Computed values

GGA-PBEsol predicts that cubic Al3N4Y in Pm-3m has a harmonic average of the effective mass of holes over crystal directions of 0.424 m₀.
GGA-PBEsol gives monoclinic Hg2S2SeTe7Zn8 in C2 a harmonic average of the effective mass of holes over crystal directions of 0.141 m₀, a median optical excitation energy of 4.012 eV and an energy of mixing ΔE_mix (reference states: HgZn4SSe4 and HgZn4STe4, both in space group I-4m2) of 7.613 meV/atom.
GGA-PBEsol predicts that a free-standing 2D crystal of In2S5Si2Te has a harmonic average of the effective mass of holes over crystal directions of 0.497 m₀.
N12 gives monoclinic Ba2O8Sn3 in C2/m a harmonic average of the effective mass of holes over crystal directions of 2.325 m₀.
GGA-PBEsol predicts that triclinic Ge2O12SiZn6 in P1 has a harmonic average of the effective mass of holes over crystal directions of 3.413 m₀, a shear modulus (VRH average) of 30.17 GPa, a modulus of elasticity (Hill average) of 83.57 GPa, a maximum zone-centre vibrational frequency of the computational cell of 905.0 cm⁻¹, an energy of mixing ΔE_mix (reference states: Zn2SiO4 and Zn2GeO4, both in space group R-3) of 2.908 meV/atom and a Hill-averaged Poisson ratio of 0.385.
HSE12 predicts that chalcopyrite As2CdSi has a harmonic average of the effective mass of holes over crystal directions of 0.197 m₀.
r2SCAN meta-GGA predicts that monoclinic Ag4AlGa2InS8 in C2/m has a harmonic average of the effective mass of holes over crystal directions of 0.847 m₀ and an energy of mixing ΔE_mix (reference states: Ag2InGaS4 and Ag2AlGaS4, both in space group P-3m1) of 3.884 meV/atom.
MGGAC gives orthorhombic Al2Ga2InSb5 in Imm2 a harmonic average of the effective mass of holes over crystal directions of 0.224 m₀ and a median optical excitation energy of 4.177 eV.
DFT-LDA gives InAl2P3 in Cc a harmonic average of the effective mass of holes over crystal directions of 0.286 m₀.
r2SCAN+D3(BJ) predicts that Sn3Pt2S10 in C2/m has a harmonic average of the effective mass of holes over crystal directions of 1.408 m₀.
r2SCAN meta-GGA gives orthorhombic Cu2GeS3 in Cmc21 (remark: doubtful) a harmonic average of the effective mass of holes over crystal directions of 0.366 m₀.
r2SCAN meta-GGA predicts that rhombohedral As3BiIr4S4 in R3 has a harmonic average of the effective mass of holes over crystal directions of 0.560 m₀, a shear modulus (VRH average) of 106.5 GPa, a modulus of elasticity (Hill average) of 263.1 GPa, an energy of mixing ΔE_mix (reference states: IrBiS and IrAsS, both in space group P213) of 53.39 meV/atom, a Hill-averaged Poisson ratio of 0.236 and a polycrystalline longitudinal sound velocity of 5.371 km s⁻¹.
SOGGA gives Sb3As5Se12 in Pm (remark: doubtful) a harmonic average of the effective mass of holes over crystal directions of 0.711 m₀.
r2SCAN meta-GGA gives orthorhombic Cd2Hg3S3Se2 in Imm2 (remark: doubtful: the gap is so narrow that the bands may be inverted) a harmonic average of the effective mass of holes over crystal directions of 0.083 m₀.
rVV10 predicts that a free-standing 2D crystal of orthorhombic Hf2SSe3 in Pmn21 (3 layers thick) has a harmonic average of the effective mass of holes over crystal directions of 0.197 m₀.
PBEsol+D3(BJ) gives orthorhombic Cd3Se2Te3Zn2 in Imm2 a harmonic average of the effective mass of holes over crystal directions of 0.132 m₀.